* Cd2BeSSe2 (P3m1): PBEsol average electron effective mass 0.12 m_0
* monoclinic Au2AsPS8 (C2): vdW-DF2 average electron effective mass 1.04 m_0
* YAgTeSe (Cmm2): r2SCAN+SOC average electron effective mass 0.40 m_0
* trigonal Rb4Se3S (P3m1): PBEsol average electron effective mass 0.55 m_0
* pyrochlore Zr2Lu2O7 (Fd-3m): r2SCAN average electron effective mass 0.60 m_0
* hexagonal MnCd2Se3 (P63mc): HISS (remark: not the ground state) average electron effective mass 0.14 m_0
* trigonal Na2K3RbP2 (P3m1): r2SCAN average electron effective mass 0.18 m_0
* monoclinic CdPbSrO2Br2 (Cm): HSEsol average electron effective mass 0.68 m_0
* Al2SiSe (I-42d): PBEsol average electron effective mass 0.35 m_0
* monoclinic YLi2SbSe4 (P2/m): r2SCAN (remark: doubtful) average electron effective mass 0.34 m_0
* monoclinic MgCa2B2O6 (C2/m): PBEsol+D3(BJ) average electron effective mass 0.84 m_0
* cubic ZnK2MgH6 (Fm-3m): r2SCAN average electron effective mass 0.30 m_0
* tetragonal AlLiTe2 (I4/mcm): SG4 average electron effective mass 0.27 m_0
* cubic RuYRbH6 (F-43m): PBEsol average electron effective mass 0.80 m_0
* Ba2SnS4 (Ama2): PBEsol+D3 average electron effective mass 0.43 m_0
* trigonal IrPbKH6 (P3m1): PBEsol average electron effective mass 0.69 m_0